First-principles data

Calculations on the reaction Hhfac → hfac* + H* (by O-H scission, opening one of the surface's Si-O bonds; Hhfac = hexafluoroacetylacetone (enol)) on methylated amorphous SiO2 (a model of SiOCH), with 2.8 Si-CH3 and 1.4 OH per nm² (1.45 nm² cell, gas at 10 Pa) with transition-state theory on r2SCAN+rVV10 (remark: this method missed its lab check on sticking probabilities; one patch of a glass that a learned potential made; the product can fall back, so it assumes a further step that takes 1 s; the slab may have a lower form; with estimated vibrations) yield a log₁₀ of the net reaction rate per surface site (s⁻¹) at 150 °C, side reactions ignored of -17.2, a log₁₀ of the net reaction rate per surface site (s⁻¹) at 250 °C, side reactions ignored of -16.7, a log₁₀ of the net reaction rate per surface site (s⁻¹) at 350 °C, side reactions ignored of -16.4 and a log₁₀ of the net reaction rate per surface site (s⁻¹) at 450 °C, side reactions ignored of -16.1.
Calculations on an In atom (bonded to 5 O at 2.03 to 2.35 Å) in amorphous In-Zn-O with In:Zn = 1:3 (defect-free, quenched sample 4) with r2SCAN with semicore states (remark: such values missed their lab check, which had only other elements; a learned potential made the glass) yield a QCC C_Q for In-115 of 289 MHz.
With r2SCAN, we obtain for an O atom (bonded to 3 In and 1 Zn; 2.61 Å from the defect) at interstitial H (charge -1; as H on metal; nearest metals In at 1.7 Å, In at 2.2 Å, Zn at 2.3 Å, Zn at 3.4 Å and In at 3.5 Å) in a-InGaZnO (In:Ga:Zn = 10:1:1) (remark: not checked against measurements; a learned potential made the glass; usually not the lowest form at this charge; includes a lasting rearrangement of the glass; without the cell's charged background, about 0.2 eV higher per unit of positive charge; with the core hole its sign may differ) an O 1s XPS binding energy shift (initial-state approximation) referenced to the mean of all O sites in the defect-free film of 0.07 eV and an O 1s binding energy shift without final-state effects, relative to the same atom in the absence of the defect of -0.28 eV.
Calculations on a Si atom (in SiH3; bonded to 3 H, and to 3 Mo of the surface) of the adsorbed product of the step SiH4 → SiH3* + H* on adsorbate-free Mo(110) (coverage 0.89 per nm²) with RPBE ΔSCF on r2SCAN+rVV10 geometries (remark: not checked against measurements; the product may have lower forms) yield a ΔBE(Si 2p3/2) vs. Si bonded to 4 H in gas-phase SiH4, after adding the work function Φ of the adsorbate-free surface of -2.91 eV.
With r2SCAN, we obtain for a recoil event initiated on the carbon sublattice of cubic SiC (F-43m) (bonded to 4 Si, 184-atom cell at 0 K, kicked along [-0.08 -1 -0.75], 33° from pointing at a bonded neighbour, on a line that passes 0.5 Å from the C atom 3.0 Å ahead, one trajectory after a recoil of 29.7 eV) (remark: not checked against measurements) a total formation energy of the relaxed residual defects of 6.41 eV.
Calculations on an O atom (bonded to 2 In and 2 Zn; 3.37 Å from the defect) at interstitial H (charge -1; as a hydroxyl; nearest metals Zn at 2.3 Å, Zn at 2.6 Å, Zn at 2.6 Å, Zn at 2.6 Å and Zn at 2.7 Å) in amorphous In-Zn-O with In:Zn = 1:2 with LAK on r2SCAN geometries (remark: such values missed their lab check; a learned potential made the glass; it may ionize in a larger cell; metals trap two of the electrons, and in HSE06 such forms are almost never as stable as charge +1) yield a ¹⁷O quadrupole coupling constant (C_Q) of 1.18 MHz.
With ωB97M-V//ωB97X-D3(BJ), we obtain for gaseous SiH2(nBu) (name: butyldihydridosilicon) an EA_ad of 1.32 eV.
Calculations on MoOCl4 adsorbed on bare Si(100), with buckled dimers (p(2×2)) (coverage 0.85 per nm², intact) with r2SCAN+rVV10 (remark: partly dissociated, with a bond stretched by over 18%; at best metastable, as a reacted form is lower in r2SCAN+rVV10) yield a net atoms-in-molecules (Bader) charge on the adsorbate of -2.40 e, a VL shift upon adsorption of 0.35 eV and an unsigned net spin moment of the adsorbate by Hirshfeld population analysis of 2.83 μ_B.
Calculations on an O atom (bonded to 3 Ga; 3.03 Å from the defect) at an O vacancy holding one H (charge -1; as H on metal; the missing O was bonded to 3 In and 1 Ga; nearest metals Ga at 1.7 Å, In at 1.8 Å, In at 2.5 Å, Ga at 3.6 Å and Ga at 3.7 Å) in amorphous In-Ga oxide (In:Ga = 1:1) with r2SCAN (remark: such values missed their lab check; a learned potential made the glass; metals trap two of the electrons, and in HSE06 such forms are almost never as stable as charge +1) yield a ¹⁷O quadrupole coupling constant (C_Q) of 5.60 MHz and an EFG asymmetry parameter η of 0.49.
With LDA, we obtain for HfO2 (polar orthorhombic, No. 29) doped with Sc on 3.12% of cation sites and F on 1.56% of anion sites (stress-free, one quasi-random Hf31ScO63F cell) (remark: not checked against measurements) a mean high-frequency relative permittivity of 5.12.
Calculations on the 96 O atoms in a-InGaZnO (In:Ga:Zn = 3:1:2) (defect-free, quenched sample 6) with r2SCAN (remark: not checked against measurements; a learned potential made the glass) yield a SD over atoms of the O 1s chemical shift (initial state) of 0.34 eV, an initial-state min(E_B) − ⟨E_B⟩ for O 1s of -0.92 eV and a largest upward shift of the O 1s core-level binding energy from its site-averaged value (initial-state model) of 1.00 eV.
Calculations on adsorbed atomic Si on Hf/Si-terminated HfSi2(001) (C49 structure) (ideal cut) with r2SCAN (remark: not checked against measurements; uses lower magnetic states in which it wasn't relaxed; this ideal face wouldn't be stable in equilibrium) yield an E_f^eff at 300 °C (relative to stoichiometric bulk) of -0.65 eV.
Calculations on an In atom (bonded to 4 O; to 5 O without the defect; 2.82 Å from the defect) at an O vacancy (charge 0; the missing O was bonded to 1 In, 1 Ga and 2 Zn; nearest metals Ga at 1.7 Å, Zn at 1.7 Å, Zn at 1.9 Å, In at 2.8 Å and Ga at 3.5 Å) in a-InGaZnO (In:Ga:Zn = 1:3:6) with HSE06 on r2SCAN geometries (remark: such values missed their lab check, which had only other elements; a learned potential made the glass) yield a QCC C_Q for In-115 of 305 MHz.
With CCSD(T)//ωB97X-D3(BJ), we obtain for the appearance of I⁺ from gaseous TaI2 under electron impact (co-products: TaI + 2 e⁻) (remark: not checked against measurements; includes a large, rough spin-orbit shift; a ground state's spin is unsure) a 0 K thermochemical threshold energy of 14.26 eV.
With r2SCAN, we obtain for an O atom (bonded to 2 Ga and 1 Zn at 1.84 to 1.98 Å) in amorphous Ga-Zn oxide (Ga:Zn = 5:1) (defect-free, quenched sample 1) (remark: such values missed their lab check; a learned potential made the glass) a ¹⁷O quadrupole coupling constant (C_Q) of 6.09 MHz and an EFG asymmetry parameter η of 0.46.
With r2SCAN-D4/SMD//B3LYP-D4 with no outer waters, we obtain for the aqueous conversion of [Zr(NH2O)(OH)3(H2O)2] (distorted pentagonal bipyramidal, singlet, ligand bound by 1 O on N and 1 amine N) to [Zr(NH2OH)(OH)4] (trigonal bipyramidal, singlet, ligand bound by 1 O on N, protonated at amine N) (balanced by liquid water; ligand, in any protonation state: hydroxylamine) (remark: not checked against measurements) a ΔG⦵ at 25 °C of 4.8 kJ mol⁻¹.